DFT results

| Compound | Symmetry | System | Theory | Remark | Result |
|---|---|---|---|---|---|
| rhombohedral PdBi₂MnO₆ | No. 146 | Cr_Mn, 1 out of 4 | GGA-PBEsol | not the ground state; doubtful: the moment doesn't fit the electron count, so bands are partly filled on this k-mesh | net spin moment of the cell 9.265 μB; largest spin moment on one atom 2.538 μB |
| ScZrP2 | P4/mmm | (110) surface, 7.9 Å film | HSE06 hybrid DFT | - | work function 3.6 eV |
| tetragonal Cu₈Al | No. 139 | (100) slab, d_slab = 7.6 Å | HSE06 hybrid DFT | - | calculated band gap 0.0 eV |
| L12 TiIr₃ | No. 221 | Cr_Ti, 1 out of 8 | GGA-PBEsol | - | substitution energy 2.0 eV |
| orthorhombic VW₂GeSi₅ | No. 42 | (100) slab, d_slab = 6.8 Å | GGA-PBEsol | - | net magnetic moment 0.2 μB/atom |
| monoclinic ordered W₀.₇₅Mo₀.₂₅S₀.₂₅Se₁.₇₅ | No. 6 | - | DFT-LDA | - | calculated widest gap near the Fermi level 0.891 eV; calculated gap between filled and empty levels 0.891 eV |
| monoclinic SnSTe | No. 5 | neutral Hᵢ, 24 atoms/cell | r2SCAN meta-GGA | - | largest shift of a host atom 0.459 Å |
| hexagonal BaAuGe | No. 194 | Rb_Ba, 25% Rb-doped | r2SCAN meta-GGA | - | lattice constant a 4.434 Å; lattice constant c 10.13 Å; mean distance from the doped site to its 12 nearest neighbours 3.774 Å; change in volume per atom 1.998 % |
| monoclinic Ti₃SiO₈ | No. 6 | neutral V_O (site 3 of 8), 24 atoms/cell | SCAN0 | doubtful | calculated widest gap near the Fermi level 3.425 eV |
| orthorhombic Cs₂KMoBr₃Cl₃ | No. 42 | - | r2SCAN meta-GGA | - | formation energy -1.8 eV/atom |
| rhombohedral CsGdS₂ | No. 166 | Rb_Cs, 1 out of 7 | r2SCAN meta-GGA | - | net spin moment of the cell 49 μB; largest spin moment on one atom 6.766 μB |
| IrPt3 | P4/nmm | (100) surface, 8.2 Å film | PET-OMat-S (machine-learned potential) | - | surface energy 2.2 J/m2 |